DFT results

According to r²SCAN+rVV10, CaLaPTe (space group R3m) has an average electron effective mass of 0.41 mₑ.
According to r²SCAN+rVV10, Rb$_{4}$Au$_{2}$BiSb (space group Amm2) has an average electron effective mass of 0.45 mₑ.